Compound  Symmetry  System  Theory  Remark  Result
rhombohedral HgGa4Sb4Te  R3m, #160  V_Sb, at (0, 0, 0.05), Wyckoff 3a  r2SCAN+rVV10 with HSE06 band edges  further charges may be stable  no. of unpaired electrons for defect charge 0 1; no. of unpaired electrons for defect charge -1 0.00
hexagonal Sr3GaN3  P63/m, #176  Sr_Ga  r2SCAN with HSE06 band edges  -  no. of unpaired electrons for defect charge +1 2; no. of unpaired electrons for defect charge 0 1; no. of unpaired electrons for defect charge -1 0.00
Cu2AlBS4  I-4  N on S's site  r2SCAN with HSE06 band edges  further charges may be stable  no. of unpaired electrons for defect charge 0 1; no. of unpaired electrons for defect charge -1 0.00
orthorhombic NdPS  Pnma, #62  V_P  r2SCAN with HSE06 band edges  -  no. of unpaired electrons for defect charge +2 1; no. of unpaired electrons for defect charge +1 0.00; no. of unpaired electrons for defect charge 0 1; no. of unpaired electrons for defect charge -1 0.00
monoclinic Ge2SiO6  C2/c, #15  Al_Si  r2SCAN with HSE06 band edges  further charges may be stable  no. of unpaired electrons for defect charge 0 1; no. of unpaired electrons for defect charge -1 0.00
monoclinic BaV2TeO8  P21/c, #14  Vac_O, Wyckoff 4e, x = 0.37, y = 0.54, z = 0.95  r2SCAN with HSE06 band edges  further charges may be stable  no. of unpaired electrons for defect charge +2 0.00; no. of unpaired electrons for defect charge +1 1
rhombohedral LaOF  -  V_O  r2SCAN with HSE06 band edges  further charges may be stable  no. of unpaired electrons for defect charge +2 0.00; no. of unpaired electrons for defect charge +1 1; no. of unpaired electrons for defect charge 0 0.00
cubic In7AlP8  F-43m, #216  O_P, Wyckoff 16e, x = 0.88, y = 0.88, z = 0.88  r2SCAN+rVV10 with HSE06 band edges  -  no. of unpaired electrons for defect charge +1 0.00; no. of unpaired electrons for defect charge 0 1; no. of unpaired electrons for defect charge -1 0.00
tetragonal Mg2TiO4  P4122, #91  Ti_i  r2SCAN with HSE06 band edges  -  no. of unpaired electrons for defect charge +4 0.00; no. of unpaired electrons for defect charge +3 1; no. of unpaired electrons for defect charge +2 2; no. of unpaired electrons for defect charge +1 1
Sr3As4  Fdd2  N on As's site, site 16b at 0.09 0.33 0.48  r2SCAN+rVV10 with HSE06 band edges  -  no. of unpaired electrons for defect charge +1 1; no. of unpaired electrons for defect charge 0 0.00
yavapaiite-type BaHf(PO4)2  -  O_i  r2SCAN with HSE06 band edges  further charges may be stable  no. of unpaired electrons for defect charge +2 0.00; no. of unpaired electrons for defect charge +1 1; no. of unpaired electrons for defect charge 0 0.00; no. of unpaired electrons for defect charge -2 0.00
chalcopyrite AgAlS2  I-42d  S vacancy  r2SCAN with HSE06 band edges  -  no. of unpaired electrons for defect charge +2 0.00; no. of unpaired electrons for defect charge 0 0.00; no. of unpaired electrons for defect charge -1 1
tetragonal La2Pd2O5  P42/m, #84  La_Pd  r2SCAN with HSE06 band edges  further charges may be stable  no. of unpaired electrons for defect charge +1 0.00; no. of unpaired electrons for defect charge 0 1
La4Si2O7S3  I41/amd  S vacancy, site 4a at 0 0.75 0.12  r2SCAN with HSE06 band edges  further charges may be stable  no. of unpaired electrons for defect charge +2 0.00; no. of unpaired electrons for defect charge +1 1; no. of unpaired electrons for defect charge 0 0.00
InAlP2  P-4m2  Mg on In's site  r2SCAN with HSE06 band edges  -  no. of unpaired electrons for defect charge 0 1; no. of unpaired electrons for defect charge -1 0.00
triclinic C16H12N2O8  P-1, #2  V_O, lattice site 2i, frac. coords [0.31, 0.17, 0.72]  r2SCAN+rVV10 with HSE06 band edges  Its formation energy is below zero at every Fermi level, so either the crystal takes up this defect in bulk, or a competing phase that would limit it isn't listed  no. of unpaired electrons for defect charge +1 1; no. of unpaired electrons for defect charge 0 0.00
tetragonal HgBeS2  I-42d, #122  La_Hg  r2SCAN with HSE06 band edges  further charges may be stable  no. of unpaired electrons for defect charge +1 0.00; no. of unpaired electrons for defect charge 0 1
Zr3SiO8  I-42m  Si on Zr's site, site 4d at 0 0.5 0.25  r2SCAN with HSE06 band edges  -  no. of unpaired electrons for defect charge +4 0.00; no. of unpaired electrons for defect charge +3 1; no. of unpaired electrons for defect charge +2 0.00; no. of unpaired electrons for defect charge 0 0.00
Sr2ScGaO5  Ima2  F on O's site, site 8c at 0.01 0.75 0.25  r2SCAN with HSE06 band edges  -  no. of unpaired electrons for defect charge +1 0.00; no. of unpaired electrons for defect charge 0 1; no. of unpaired electrons for defect charge -1 0.00
monoclinic PdGeS3  C2/m, #12  Ge_S, lattice site 4i, frac. coords [0.42, 0, 0.71]  r2SCAN+rVV10 with HSE06 band edges  further charges may be stable  no. of unpaired electrons for defect charge +2 0.00; no. of unpaired electrons for defect charge +1 1; no. of unpaired electrons for defect charge 0 0.00; no. of unpaired electrons for defect charge -1 1; no. of unpaired electrons for defect charge -2 0.00
monoclinic GeAsSe  C2/m, #12  V_Se  r2SCAN+rVV10 with HSE06 band edges  -  no. of unpaired electrons for defect charge 0 0.00; no. of unpaired electrons for defect charge -1 1
Ba2Y(CO3)2F3  Pbcn  F vacancy, site 4c at 0 0.1 0.25  r2SCAN with HSE06 band edges  further charges may be stable  no. of unpaired electrons for defect charge +1 0.00; no. of unpaired electrons for defect charge 0 1; no. of unpaired electrons for defect charge -1 0.00
orthorhombic FeSi2  Cmce, #64  H_i  r2SCAN with HSE06 band edges  -  no. of unpaired electrons for defect charge +1 0.00; no. of unpaired electrons for defect charge 0 1
GaAlP2  R3m  O on P's site, site 3a at 0 0 0.12  r2SCAN with HSE06 band edges  -  no. of unpaired electrons for defect charge +1 0.00; no. of unpaired electrons for defect charge 0 1; no. of unpaired electrons for defect charge -1 0.00
trigonal Pb2(BO3)Br  P321, #150  Br_i  r2SCAN with HSE06 band edges  -  no. of unpaired electrons for defect charge 0 1; no. of unpaired electrons for defect charge -1 0.00
orthorhombic CaMgSi  Pnma, #62  N_Si  r2SCAN with HSE06 band edges  -  no. of unpaired electrons for defect charge +1 0.00; no. of unpaired electrons for defect charge 0 1
monoclinic KAgHfTe2Se  P21/m, #11  Ni_Hf  r2SCAN+rVV10 with HSE06 band edges  further charges may be stable  no. of unpaired electrons for defect charge -1 3; no. of unpaired electrons for defect charge -2 2
NiAs-type MgTe  -  O_Te  r2SCAN+rVV10 with HSE06 band edges  -  no. of unpaired electrons for defect charge +1 1; no. of unpaired electrons for defect charge 0 0.00
rhombohedral Ga4AlSb5  R3m, #160  Sb_i  r2SCAN+rVV10 with HSE06 band edges  -  no. of unpaired electrons for defect charge +1 0.00; no. of unpaired electrons for defect charge 0 1; no. of unpaired electrons for defect charge -1 0.00
orthorhombic Ba2Sn  Pnma, #62  B_Sn  r2SCAN with HSE06 band edges  -  no. of unpaired electrons for defect charge +2 1; no. of unpaired electrons for defect charge +1 2; no. of unpaired electrons for defect charge -1 0.00
polar orthorhombic HfO2  Pca21, #29  Ar_i  r2SCAN with HSE06 band edges  -  no. of unpaired electrons for defect charge +4 0.00; no. of unpaired electrons for defect charge +3 1; no. of unpaired electrons for defect charge +2 0.00; no. of unpaired electrons for defect charge 0 0.00; no. of unpaired electrons for defect charge -1 1; no. of unpaired electrons for defect charge -2 0.00
Na2LuMoO4(PO4)  Ibca  Na on Lu's site  r2SCAN with HSE06 band edges  further charges may be stable  no. of unpaired electrons for defect charge -1 1; no. of unpaired electrons for defect charge -2 0.00